Calculated properties

We ran DFT (r2SCAN) on Li2UON2 (space group P4/mmm) and found that its magnetization M is 0.00 μ_B/atom. When NbSbF10 (space group P-1, no. 2) is calculated with r²SCAN+rVV10, the magnetization M is 0.00 μ_B/atom. When sodium aurate (space group C2/m, no. 12) is calculated with DFT (r2SCAN), the magnetization M is 0.00 μ_B/atom. We ran DFT (r2SCAN) on Ba2GeAs2P2 (space group I2_12_12_1, no. 24) and found that its magnetization M is 0.00 μ_B/atom. When Mg3Ga2SiO8 (space group P4_332, no. 212) is calculated with DFT (r2SCAN), the magnetization M is 0.00 μ_B/atom. When MoSi2-type Hf2Cu is calculated with r²SCAN+rVV10, the magnetization M is 0.00 μ_B/atom. When Ti3P-type Nb3Si is calculated with DFT (r2SCAN), the magnetization M is 0.00 μ_B/atom. When ordered Mg0.4Cd0.6Se (space group I-4m2, no. 119) is calculated with r²SCAN+rVV10, the magnetization M is 0.00 μ_B/atom. We ran r²SCANh on Li2Sr4(O2)5 (space group C2/m, no. 12) and found that its magnetization M is 0.00 μ_B/atom. We ran r²SCAN+rVV10 on BaGa(BO3)F2 (space group P6_3/m, no. 176) and found that its magnetization M is 0.00 μ_B/atom. We ran DFT (r2SCAN) on ZnSn2Cl6 (space group P-1, no. 2) and found that its magnetization M is 0.00 μ_B/atom. We ran r²SCAN+rVV10 on Th5OsTe4 (space group P4/m, no. 83) (remark: the magnetic order is undecided) and found that its magnetization M is 0.23 μ_B/atom.